DFT results

Zirconium substituting for boron (Zr<sub>B</sub>) in Al<sub>7</sub>BN<sub>8</sub> (Cm) (alloy with an ordered atomic arrangement) was studied in HSE06 (remark: this method missed its lab check), where its most positive stable charge equals 1 e.
Copper substituting for gallium (Cu<sub>Ga</sub>) in α-gallium oxide (R-3c) was studied in HSE06 (remark: a charge may not be stable; the carriers may be the host's own; this method missed its lab check), where its most positive stable charge equals 2 e.
Magnesium substituting for molybdenum (Mg<sub>Mo</sub>) in 2H-molybdenum diselenide was studied in r²SCAN+rVV10 with HSE06 band edges, where its most positive stable charge equals 0.00 e and its lower end of the stable charge-state range equals -2 e.
Within HSE06, an interstitial potassium atom (K<sub>i</sub>) in tetragonal rutile tin dioxide (remark: a lower state may be missing; this method missed its lab check) is found to have a most positive stable charge of 1 e and a lower end of the stable charge-state range of 0.00 e.
Strontium substituting for indium (Sr<sub>In</sub>) in InP (indium phosphide) was studied in DD-RSH-CAM (remark: this method missed its lab check), where its most positive stable charge equals 1 e and its lower end of the stable charge-state range equals -1 e.
Gallium substituting for antimony (Ga<sub>Sb</sub>) in tellurantimony (antimony telluride) was studied in HSE06 (remark: a further charge may be stable; this method missed its lab check), where its most positive stable charge equals 0.00 e and its lower end of the stable charge-state range equals -2 e.
Within r²SCAN with HSE06 band edges, yttrium substituting for zirconium (Y<sub>Zr</sub>) in ordered Hf<sub>0.5</sub>Zr<sub>0.5</sub>O<sub>2</sub> (P2<sub>1</sub>) (alloy with an ordered atomic arrangement) (remark: the carriers may be the host's own; a charge may not be stable; this method missed its lab check) is found to have a most positive stable charge of 1 e.
Within r²SCAN with HSE06 band edges, magnesium substituting for beryllium (Mg<sub>Be</sub>) in α-beryllium oxide (remark: a further charge may be stable; the carriers may be the host's own) is found to have a most positive stable charge of 0.00 e and a lower end of the stable charge-state range of -2 e.
Sodium substituting for molybdenum (Na<sub>Mo</sub>) in 3R-molybdenum disulfide (R3m) was studied in r²SCAN+rVV10 with HSE06 band edges, where its most positive stable charge equals 0.00 e.
Within DD-RSH-CAM, K on Ti's site in rutile TiO2 (P42/mnm) is found to have a most positive stable charge of 1 e and a lower end of the stable charge-state range of -3 e.
An interstitial magnesium atom (Mg<sub>i</sub>) in alpha-alumina (R-3c) was studied in r²SCAN with HSE06 band edges (remark: a lower state may be missing; a further charge may be stable), where its most positive stable charge equals 2 e and its lower end of the stable charge-state range equals 1 e.
Br on N's site in alpha-Si3N4 (P31c) (on the 6c site with 3 Si neighbours at a mean 1.73 Å) was studied in DD-RSH-CAM (remark: a further charge may be stable), where its most positive stable charge equals 2 e.